Computed values

Calculations on Al2As6Sr5 [Pbam, No. 55] (at 300 K) with r2SCAN+rVV10 yield a κ_L,a of 2.4 W/(m·K), a κ_L,b of 2.0 W/(m·K) and a κ_L along c of 3.6 W/(m·K).

With r2SCAN+U, we obtain for MoO6ScZr [P42nm, No. 102] (at 600 K) a κ_L of 3.2 W/(m·K), a lattice contribution to thermal conductivity in the isotopically pure limit of 3.3 W/(m·K), a lattice thermal conductivity at a crystallite size of 100 nm of 2.9 W/(m·K), a thermal diffusivity of the lattice of 1.0 mm²/s, an isochoric volumetric heat capacity of 3.19 MJ/(m³ K) and an anharmonic linewidth/frequency (heat-capacity-weighted, %) of 7.3.